Simulation summary

CoIr2Ni3GeSi5 in #25 by r²SCAN → reflectivity at 589 nm 46.71 %, optical constant n at 589 nm 3.479, k at 589 nm 2.460, optical constant n at 193 nm 2.129, k at 193 nm 2.416
Ba2Sr2IrS6 in #155 by GGA-PBEsol → reflectivity at 589 nm 26.52 %, optical constant n at 589 nm 3.072, k at 589 nm 0.376, optical constant n at 193 nm 1.918, k at 193 nm 1.692
BaSi4O9 in P-6c2, Ga substituting for Si (6-fold site), 1 in 8 by GGA-PBEsol → reflectivity at 589 nm 5.471 %, optical constant n at 589 nm 1.606, k at 589 nm 0.068, optical constant n at 193 nm 2.051, k at 193 nm 0.100
In5CPN3 in #8 by GGA-PBEsol (remark: doubtful: the cells may differ in a second way, such as a distortion that only some of them made, so their differences needn't come from the stated change) → reflectivity at 589 nm 35.51 %, optical constant n at 589 nm 3.281, k at 589 nm 1.423, optical constant n at 193 nm 1.735, k at 193 nm 2.047
Rh6CoNiAl8 in #139 by SCAN → reflectivity at 589 nm 46.20 %, k at 589 nm 2.522, optical constant n at 193 nm 2.497, k at 193 nm 1.699
barium molybdate in #15, substitutional Ir impurity at the Mo site, sublattice concentration 1/4 by GGA-PBEsol → reflectivity at 589 nm 16.43 %, optical constant n at 589 nm 2.363, k at 589 nm 0.002, optical constant n at 193 nm 2.254, k at 193 nm 0.904
CeNi2Ge2 in I4/mmm by OFR2 → reflectivity at 589 nm 42.06 %, optical constant n at 589 nm 2.353, k at 589 nm 2.236, optical constant n at 193 nm 1.793, k at 193 nm 2.314
LaPt4Al3 in C2/m by mBEEF → reflectivity at 589 nm 65.20 %, optical constant n at 589 nm 2.107, k at 589 nm 3.816, optical constant n at 193 nm 1.719, k at 193 nm 1.598
Ni8ZnHg5Ge2 in Amm2 by r²SCAN → reflectivity at 589 nm 47.23 %, optical constant n at 589 nm 2.444, k at 589 nm 2.582, optical constant n at 193 nm 1.203, k at 193 nm 2.274
Hf3Zr2WSi6C12 in #157 by r²SCAN → reflectivity at 589 nm 28.73 %, optical constant n at 589 nm 3.045, k at 589 nm 0.854, optical constant n at 193 nm 2.649, k at 193 nm 2.211
Zr4GaB in #124 by GGA-PBEsol → reflectivity at 589 nm 54.02 %, optical constant n at 589 nm 2.478, k at 589 nm 3.076, optical constant n at 193 nm 1.662, k at 193 nm 2.533
AuAgF6 in #148, substitutional Hg impurity at the Au site, sublattice concentration 1/4 by GGA-PBEsol (remark: doubtful) → reflectivity at 589 nm 40.17 %, optical constant n at 589 nm 1.233, k at 589 nm 1.805, k at 193 nm 0.723
TaTiNb4Ge4 in #83 by rMS-RPBEl → reflectivity at 589 nm 52.82 %, optical constant n at 589 nm 3.039, k at 589 nm 3.074, optical constant n at 193 nm 2.308, k at 193 nm 2.923
CdO in Pm-3n, neutral Cd vacancy, 24-atom cell by GGA-PBEsol → reflectivity at 589 nm 9.583 %, optical constant n at 589 nm 1.713, k at 589 nm 0.467, optical constant n at 193 nm 1.682, k at 193 nm 0.536
SnPtTe4 in #2 by rev-vdW-DF2 → reflectivity at 589 nm 57.96 %, optical constant n at 589 nm 3.524, k at 589 nm 3.614, optical constant n at 193 nm 1.159, k at 193 nm 1.921
NbMoPt4 in Pmmm by GGA-PBEsol → reflectivity at 589 nm 58.89 %, optical constant n at 589 nm 4.582, k at 589 nm 3.664, optical constant n at 193 nm 1.347, k at 193 nm 2.247